## a-InGaZnO4 (cooling rate 270 K/ps), O atom (bonded to 2 In and 1 Ga; 1.81 Å from the defect) at an O vacancy (charge +2; the missing O was bonded to 1 In, 1 Ga and 1 Zn; nearest metals In at 1.9 Å, Zn at 2.0 Å, Ga at 2.5 Å, Ga at 3.1 Å and Ga at 3.3 Å)
r2SCAN meta-GGA results
remark: not checked against measurements; a learned potential made the glass; without the cell's charged background, about 0.2 eV higher per unit of positive charge; with the core hole its sign may differ
initial-state chemical shift of the O 1s binding energy from its mean in the defect-free film: 0.26 eV
initial-state ΔBE(O 1s) vs. the same atom without the defect: 0.28 eV